Simulation summary

When N on O's site near the interface of amorphous HfO2 on amorphous InGa3Zn2O8 (1.1 Å into the amorphous HfO2 from interface 1, at a site bonded to 3 Hf) is calculated with HSE (remark: one site in one model; a metastable level; includes a wider rearrangement of the stack; not converged with the cell's size; this method missed its lab check; includes rebonding), the vertical level above valence band of amorphous InGa3Zn2O8 (charge +3 to +4) is 0.63 eV, the relaxation energy after the vertical transition (charge +3 to +4) is 2.14 eV and the mass-weighted displacement ΔQ between the charge states (+4/+3) is 25.0 amu^½ Å.